PET-MAD-S 1.6+D3(BJ) (machine-learned potential) gives AgCl4F2FrSn [C2] (remark: doubtful: the cell and its end members may not have kept one structure) an alloy formation enthalpy from the P312 parent compounds FrAgSnF6 and FrAgSnCl6 of -33.77 meV/atom.